| Formula | Symmetry | System | Functional | WF [eV] |
|---|---|---|---|---|
| W2Al | P-3m1 | (11-20) surface, 13.3 Å film | DFT (r2SCAN) | 4.91 |
| Sc3BiTe2 | I4/mmm | (110) facet, 5.8-Å-thick slab | HSEsol | 3.73 |
| RuRh3 | P63/mmc | (10-10) facet, 9.3-Å-thick slab | hybrid DFT (HSE06) | 5.04 |
| HfPdNi | I4mm | (110) facet, 6.9-Å-thick slab | DFT (PBEsol) | 4.36 |